DFT results

crystal; space group; case; theory; result
T′-phase lanthanum copper oxide; -; Y_{La} defect, 1 in 10; HSE06; N(E) within ~0.4 eV of EF 0.092 states/eV per atom
K2MnI5; I4mm, tetragonal; (100) surface plane, 4.2 Å film; HSE06; γ_surf 0.09 J m-2
LuB2C; Pbam, orthorhombic; -; LDA; N(E) within ~0.4 eV of EF 0.189 states/eV per atom
ScRh4Ga3; R-3m, rhombohedral; -; PBEsol; "N(E) within ~0.2 eV of EF 0.297 states/eV per atom; Voigt–Reuss–Hill shear modulus 80.53 GPa; Young's modulus (Voigt–Reuss–Hill average) 212.7 GPa; elastic tensor component C11 308.8 GPa; elastic tensor component C12 149.0 GPa; elastic tensor component C13 132.6 GPa"